Simulation summary

We ran DD-RSH-CAM+SOC on MgIn2SnO6 in P-3m1 and found that its calculated smallest direct gap is 2.355 eV.

When CsGaSe2 in C2/c (at 0.5 GPa) is calculated with DFT-PBEsol (remark: without LO-TO splitting), the highest zone-center phonon is 285 cm⁻¹.